First-principles data

Al4As3Sb [Pmm2], at 6 GPa; TASK; calculated E_g (direct) 1.625 eV
Al3As2Sb [P3m1], at a pressure of 4 GPa; hybrid DFT (HSE06); calculated E_g (direct) 1.138 eV
GeSi7 [Amm2]; hybrid DFT (HSE06); calculated E_g (direct) 1.258 eV
Al2K2Se3Te [C2], keeping the Ag2Al2Se3Te lattice; DFT (r2SCAN); calculated E_g (direct) 3.100 eV
AgTlGeF6 [P312]; DD-r2SCANH; calculated E_g (direct) 8.015 eV
BGa2In2N5 [R3m]; PBE0; calculated E_g (direct) 2.170 eV
BrCaCl5MgTl2 [P1], at a pressure of 3 GPa; DFT (LDA); calculated E_g (direct) 3.321 eV
C2HgN2S2 [C2/m], at a pressure of 1 GPa; DD-RSH-CAM; calculated E_g (direct) 4.671 eV